Calculated properties

Formula  Space group  Case  expt.  Theory  Remark  Result
Fe3Pt12Al  P4/mmm, No. 123  (001) plane strained biaxially by +1.5%  -  MACE-MPA-0 (machine-learned potential)  -  energy difference ΔE with respect to the unstrained lattice 5.746 meV per atom; mean in-plane stress σ∥ (positive = tensile) 3.918 GPa
Ti3Co2Al3  P-62m, No. 189  -  -  r²SCAN  -  formation energy per atom -0.45 eV per atom
Mg2Pb3Se3S2  Imm2, No. 44  ε_[100] = -1.5%, uniaxial  -  HSE  -  lattice parameter a 3.990 Å; lattice parameter b 5.928 Å; lattice parameter c 20.93 Å; mass density 6.515 g/cm^3; average nearest-neighbor distance 2.760 Å; distance from lead to the closest atom in its first coordination shell 2.824 Å
SnO2  Fd-3m  -  SnO2 (P42/mnm): electron mass = 0.3 m_e (density-of-states)  GGA-PBEsol  -  CBM effective mass 0.32 m_e
PtSnSe3  C2/m, No. 12  -  -  HSE  -  computed lowest direct bandgap 1.604 eV
ZrNbC  P-3m1, No. 164  -  -  r²SCAN  -  mean atomic volume 15.6 Å^3/atom
CoPd4In  Cmmm, No. 65  -  -  r²SCAN  -  formation energy per atom -0.25 eV per atom
Pt3C  P6322, No. 182  -  -  r²SCAN  -  DOS near EF (about ±0.2 eV) 0.526 states/eV per atom
Sr2GaSe4  P21/c  -  -  r²SCAN  -  S-wave velocity of the polycrystalline material 1.915 km/s; Debye temperature (elastic) 209.6 K
NiGeO3  R-3, No. 148  R-3 configuration, 62% heteroatomic pairs  -  r²SCAN  not the ground state  maximum spin magnetic moment on a single atom 1.668 μB; energy difference ΔE with respect to the R-3 arrangement having 25% dissimilar-atom pairs 154.4 meV per atom
In2Al4N5P  P3m1, No. 156  -  -  vdW-DF3-opt2  -  DOS near EF (about ±0.4 eV) 0.052 states/eV per atom
Mg7S5Se2  R-3m, No. 166  -  -  r²SCAN  -  CBM effective mass 0.34 m_e
MgSn2I6  C2/m, No. 12  lattice parameters set to MgGe2I6 values  -  r2SCAN+rVV10  -  directionally averaged hole effective mass (harmonic mean) 1.046 m_e
EuCu2Ga2  P4/nmm, No. 129  -  -  GGA-PBEsol  -  formation energy per atom -0.39 eV per atom
PdGeSe4  P2/m  +2% biaxial strain in the (100) plane  -  r2SCAN+D3(BJ)  -  DOS near EF (about ±0.2 eV) 0.173 states/eV per atom; energy difference ΔE with respect to the unstrained lattice 8.246 meV per atom; mean in-plane stress σ∥ (positive = tensile) 2.868 GPa
Li3Ag2Cu  Amm2, No. 38  (001) plane strained biaxially by -2%  -  r²SCAN  -  lattice parameter a 4.366 Å; lattice parameter b 2.765 Å; lattice parameter c 14.82 Å; mass density 5.572 g/cm^3; average nearest-neighbor distance 2.686 Å; distance from silver to the closest atom in its first coordination shell 2.664 Å
ScAl2P6  P6/mmm, No. 191  -  -  LDA  -  mean atomic volume 17.1 Å^3/atom
Mg2Cd2ZnO5  Cm, No. 8  -  -  MACE-MPA-0 (machine-learned potential)  -  mean atomic volume 14.0 Å^3/atom
AgAuCdSiS4  I-4, No. 82  -  -  GAM  -  mean atomic volume 23.6 Å^3/atom
Ba3SrTaNbO9  P3m1, No. 156  (0001) in-plane biaxial strain of +3%, no out-of-plane cell relaxation  -  HSE  -  computed lowest direct bandgap 4.571 eV; energy difference ΔE with respect to the unstrained lattice 21.09 meV per atom; mean in-plane stress σ∥ (positive = tensile) 7.008 GPa
ZrCo5  F-43m, No. 216  -  -  SevenNet-l3i5 (machine-learned potential)  -  lowest Γ-point phonon frequency excluding acoustic modes (imaginary reported as negative) 74.77 cm^-1
KGaSiS4  I-4, No. 82  -  -  r²SCAN  -  Debye temperature (elastic) 288.2 K
1T-HfSe2  P-3m1  +3% uniaxial strain along [0001]  -  LDA  -  mean atomic volume 23.8 Å^3/atom
C28H32HgO9  C2  -  -  rVV10  -  mean atomic volume 9.2 Å^3/atom